When Co3RuY2 (space group R-3m, #166) is calculated with HISS, the computed bandgap energy is 0.00 eV.
When ClLa2N (space group R-3m, #166) is calculated with r²SCAN, the computed bandgap energy is 0.00 eV.
We ran DD-r2SCANH on CdMgO3Zn (space group P1, #1) and found that its computed bandgap energy is 3.08 eV.
When Ti3NbCu2Al6 (space group R3m) is calculated with r²SCAN, the computed bandgap energy is 0.00 eV.